Simulation summary

cubic C2CdMgSc6 (space group Fm-3m), Ga-for-Mg substitution (Ga_Mg), 1 in 4
functional: DFT (PBEsol)
lattice constant a: 9.053 Å
mean distance from the doped site to its 12 nearest neighbours: 3.127 Å
change in volume per atom: -1.215 %